Calculated properties

DFT-LDA gives the (110) face of SnAuMg2 in No. 123 (13.8 Å slab) (remark: doubtful: it includes the strain energy of another functional's geometry) an E_surf of 0.8 J m-2.

HSE12s predicts that the (11-20) face of Ti in No. 166 (7.2 Å slab) (remark: doubtful: it includes the strain energy of another functional's geometry) has an E_surf of 2.1 J m-2. When Ti (P63/mmc) is measured, the mean surface energy is 1.7 J/m².

GGA-PBEsol gives the (001) surface of MnAsSe in P21/c (10.7 Å film) an E_surf of 0.8 J m-2.

HISS gives the (100) surface of Cs2OsO2Cl4 in I4/mmm (14.4 Å film) (remark: doubtful: it includes the strain energy of another functional's geometry) an E_surf of 0.1 J m-2.

HSE06 hybrid DFT gives the (100) face of ZnPt2ScLa in No. 119 (8.1 Å slab) (remark: doubtful: it includes the strain energy of another functional's geometry) an E_surf of 1.2 J m-2.

r2SCAN meta-GGA gives the (010) surface of PdNiTe in Pnma (5.6 Å film) an E_surf of 0.9 J m-2.

HSE06 hybrid DFT predicts that the (110) face of Mo4Ta5Hf in No. 123 (9.1 Å slab) (remark: doubtful: it includes the strain energy of another functional's geometry) has an E_surf of 2.6 J m-2.

MACE-MPA-0 (machine-learned potential) predicts that the (100) surface of ErCrO3 in Pnma (5.5 Å film) has an E_surf of 1.5 J m-2.

r2SCAN meta-GGA gives the (010) face of ordered Ta0.5Nb0.5Au in No. 35 (4.2 Å slab) an E_surf of 1.7 J m-2.

GGA-PBEsol gives the (001) surface of TaNi6Cu5 in P2/m (6.1 Å film) an E_surf of 1.9 J m-2.

vdW-DF2 gives the (100) face of Ni5O8 in No. 12 (4.5 Å slab) (remark: not the ground state; doubtful: it includes the strain energy of another functional's geometry) an E_surf of 0.8 J m-2.

HSE06 hybrid DFT gives the (101) face of Cu3ScY2 in No. 123 (12.7 Å slab) (remark: doubtful: it includes the strain energy of another functional's geometry) an E_surf of 1.4 J m-2.